{"formula": "wz-GaN with a cation-site B concentration of 16.7%", "case": "(0001) epitaxial film, -3% biaxial strain, alloy modeled by one Ga40B8N48 SQS", "xc": "r2SCAN+rVV10", "remark": "not checked against measurements", "lattice constant a [Å]": 2.978, "lattice constant c [Å]": 5.117}
{"formula": "gas-phase reaction IrCp(C2H4)(CO) → IrCp(C2H4) + CO", "xc": "a collision-limit estimate on PBE0-D3(BJ)", "remark": "not checked against measurements", "log10 of an upper bound on the high-pressure rate constant in s⁻¹ (200 °C)": -11.5, "log10 of an upper bound on the high-pressure rate constant in s⁻¹ (300 °C)": -6.3, "log10 of an upper bound on the high-pressure rate constant in s⁻¹ (400 °C)": -2.7}
{"formula": "Ag solute at the Ir Σ5(210)[001] STGB (fcc)", "case": "sitting substitutionally on Ir positions, solute excess counted as 1.21 solute atoms per nm²", "xc": "r2SCAN + Landauer transport", "remark": "this method missed its lab check on pure metals' clean boundaries; may not be converged", "specific resistance added to the clean boundary's [fΩ m²]": 0.059, "specific resistance [fΩ m²]": 0.515, "mean electron reflection probability [%]": 51.4, "Landauer conductance per area [×10¹⁵ S/m²]": 0.9978}
{"formula": "CH4 adsorbed at the fluorinated (0001) face of α-Al2O3, 15.3 bridging F per square nanometre", "case": "molecular adsorption, coverage 0.73 nm⁻²", "xc": "rev-vdW-DF2//r2SCAN+rVV10", "remark": "not checked against measurements", "adsorption energy (negative if bound) [eV]": -0.10}
{"formula": "hexagonal LuPdIn", "sg": "P-62m, no. 189", "case": "(10-10) single crystal, transport along [0001], fully diffuse surface scattering (p = 0)", "xc": "r2SCAN + a Boltzmann size-effect model", "remark": "not checked against measurements; its bulk resistivity comes from a calculation that missed its lab check; the phonons aren't converged", "thin-film resistivity at 295 K (5 nm thick) [μΩ cm]": 29.0, "thin-film resistivity at 295 K (10 nm thick) [μΩ cm]": 27.1, "thin-film resistivity at 295 K (20 nm thick) [μΩ cm]": 26.1}
{"formula": "MoF6 adsorbed on bare W(110)", "case": "coverage 0.88 per nm², intact", "xc": "r2SCAN+rVV10", "remark": "partly dissociated, with a bond stretched by over 18%; at best metastable, as a reacted form is lower in r2SCAN+rVV10", "net Bader charge on the adsorbate [e]": -1.71, "work function change on adsorption [eV]": 0.96, "magnitude of the adsorbate's Hirshfeld spin moment [μB]": 1.22}
{"formula": "clean (100)-oriented TiN surface", "case": "reaction HfCp2Cl2 → C10H9Cl2Hf* + H* (by C-H scission, with the H going to the surface's N; HfCp2Cl2 = dichlorobis(cyclopentadienyl)hafnium), lateral cell area: 1.16 nm²", "xc": "r2SCAN+rVV10", "remark": "not checked against measurements", "reaction energy (from the separated reactants to the adsorbed products) [eV]": -0.80}
{"formula": "a-InGaZnO4 (cooling rate 270 K/ps)", "case": "Zn atom (bonded to 3 O; 2.30 Å from the defect) at interstitial H (charge +1; as a hydroxyl; nearest metals Zn at 2.3 Å, Zn at 2.4 Å, Ga at 2.5 Å, Ga at 2.8 Å and In at 3.2 Å)", "xc": "LAK on r2SCAN geometries", "remark": "such values missed their lab check; a learned potential made the glass", "quadrupole coupling C_Q of ⁶⁷Zn [MHz]": 55.2}
{"formula": "Mo solute atom at the [1-10]-axis Σ11 symmetric tilt CSL boundary on the (113) plane of fcc Cu", "case": "substitutional at the most open Cu site, one solute per 0.85 nm²", "xc": "r2SCAN", "remark": "this method missed its lab check", "segregation energy from a substitutional site in bulk Cu (negative if bound) [eV]": -0.19}
{"formula": "Sc-doped layered hexagonal AlN (50% of cation sites, layers held flat)", "case": "epitaxially strained to the (0001) plane of the wurtzite phase at -1% biaxial strain, single Al24Sc24N48 SQS", "xc": "r2SCAN+rVV10", "remark": "not checked against measurements", "lattice constant a [Å]": 3.351, "lattice constant c [Å]": 4.497}
{"formula": "the reaction CHCHCHCHCCC* → CCHCHCHCCC* + H* on Mo(110)", "xc": "RPBE//rev-vdW-DF2", "activation barrier from the adsorbed reactant [eV]": 0.44}
{"formula": "Cl⁺ fragment ion production via e⁻ + PtCl3 → PtCl2 + Cl⁺ + 2e⁻ in the gas phase", "xc": "r2SCAN-D4//ωB97X-D3(BJ)", "remark": "not checked against measurements", "thermochemical threshold energy at 0 K [eV]": 15.03}
{"formula": "clean Si(111)-2×2 with adatoms", "case": "band of the Si-H stretch of SiH bonded to four Si (one mode per cell) at the reacting site after the step SiH4(g) → SiH3* + H* (at an adatom and the nearest rest atom (bare Si and bare Si)), lateral cell size 1.5 nm²", "xc": "rev-vdW-DF2", "remark": "not checked against measurements; the product may have lower forms", "infrared intensity (per cell, field normal to the surface) [km/mol]": 49}
{"formula": "hexagonal MoP", "sg": "P-6m2, no. 187", "case": "diffusion of interstitial hydrogen, fastest diffusion direction [001], 1 bar H2, dilute limit assumed, tunneling and compound formation neglected", "xc": "r2SCAN + harmonic transition-state theory", "remark": "not checked against measurements", "log10 of the permeability in atoms/(m s) (100 °C)": -6.5, "log10 of the permeability in atoms/(m s) (400 °C)": 5.0, "log10 of the permeability in atoms/(m s) (800 °C)": 10.4}
{"formula": "0.25 ML O(hcp)/Ru(0001)-(2×2)", "case": "Hf atom (bonded to 4 I, and to O and 2 Ru of the surface) of intact adsorbed HfI4, adsorbate coverage of 0.99 per nm²", "xc": "PBEsol ΔSCF on r2SCAN+rVV10 geometries", "remark": "not checked against measurements; partly dissociated, with a bond stretched by over 18%; a bond of the surface opens; less sure for a transition metal in a compound", "core-level Hf 4f7/2 binding-energy shift (relative to Hf bonded to 4 I in gaseous HfI4, after adding the adsorbate-free surface's work function) [eV]": -2.31}
{"formula": "free-standing HfO2 slab (parent phase: antipolar orthorhombic Pbca, orientation: (010), cation layers: 6)", "case": "indexed using lattice parameters 10.0, 5.2 and 5.0 Å, applied biaxial strain of -1.5%, nothing adsorbed", "xc": "r2SCAN+rVV10", "remark": "not checked against measurements", "mean bond length in cation layer 1 (counted from the surface, mean of both faces) [Å]": 2.052, "mean bond length in cation layer 2 (counted from the surface, mean of both faces) [Å]": 2.114, "mean bond length in cation layer 3 (counted from the surface, mean of both faces) [Å]": 2.122}